DFT results

formula	space group	functional	result
LaCu3BeSi	P-6m2, #187	DFT-PBEsol	ρ 6.87 g/cm3; density of states at the Fermi level 0.54 per eV per atom
Cs3Pb2F7	C2/c, #15	DFT-r2SCAN	ρ 5.54 g/cm3; formation energy ΔEcp relative to the most competing phases 5 meV atom⁻¹; cohesive energy 3.88 eV per atom
Li2SbO(PO4)	P4/ncc, #130	DFT-r2SCAN	ρ 3.56 g/cm3; formation energy ΔEcp relative to the most competing phases 143 meV atom⁻¹; cohesive energy 4.69 eV per atom
RuTeSe	P213, #198	DFT-r2SCAN	ρ 8.52 g/cm3; formation energy ΔEcp relative to the most competing phases 16 meV atom⁻¹; cohesive energy 4.14 eV per atom
AcPt3	Pm-3m	DFT-r2SCAN	ρ 16.97 g/cm3; formation energy ΔEcp relative to the most competing phases 249 meV atom⁻¹; cohesive energy 5.89 eV per atom; density of states at the Fermi level 0.57 per eV per atom
Zr2Te	P4/nmm, #129	r²SCAN+D4	ρ 6.90 g/cm3; formation energy ΔEcp relative to the most competing phases 78 meV atom⁻¹; density of states at the Fermi level 0.43 per eV per atom
Li2ZnGa	F-43m, #216	DFT-PBEsol	ρ 4.42 g/cm3; density of states at the Fermi level 0.23 per eV per atom
TaO2(ClO2)	P21, #4	r²SCAN+rVV10	ρ 5.42 g/cm3; formation energy ΔEcp relative to the most competing phases 227 meV atom⁻¹; cohesive energy 5.16 eV per atom
BaLaIn2	Imm2, #44	DFT-r2SCAN	ρ 6.27 g/cm3; formation energy ΔEcp relative to the most competing phases 43 meV atom⁻¹; cohesive energy 3.26 eV per atom; density of states at the Fermi level 0.42 per eV per atom
LiPd2CuH	P4/mmm, #123	DFT-r2SCAN	ρ 8.27 g/cm3; formation energy ΔEcp relative to the most competing phases 8 meV atom⁻¹; cohesive energy 3.49 eV per atom; density of states at the Fermi level 0.26 per eV per atom
LaAu	Cmcm, #63	r²SCAN+rVV10	ρ 10.24 g/cm3; formation energy ΔEcp relative to the most competing phases -73 meV atom⁻¹; cohesive energy 4.89 eV per atom; density of states at the Fermi level 0.61 per eV per atom
MgAg4Cd3	R-3m, #166	DFT-PBEsol	ρ 9.11 g/cm3; density of states at the Fermi level 0.26 per eV per atom
BaSrTi2O6	Cm	DFT-r2SCAN	ρ 5.55 g/cm3; formation energy ΔEcp relative to the most competing phases 2 meV atom⁻¹; cohesive energy 6.45 eV per atom
Y2Co3Si5	C2/c	DFT-r2SCAN	ρ 5.62 g/cm3; formation energy ΔEcp relative to the most competing phases -11 meV atom⁻¹; cohesive energy 5.29 eV per atom; density of states at the Fermi level 0.33 per eV per atom
La3NiPd4	P-6, #174	DFT-r2SCAN	ρ 8.59 g/cm3; formation energy ΔEcp relative to the most competing phases 37 meV atom⁻¹; cohesive energy 4.84 eV per atom; density of states at the Fermi level 0.42 per eV per atom
Sr2H2(BH4)I	R3m, #160	DFT-r2SCAN	ρ 3.13 g/cm3; formation energy ΔEcp relative to the most competing phases 38 meV atom⁻¹; cohesive energy 3.21 eV per atom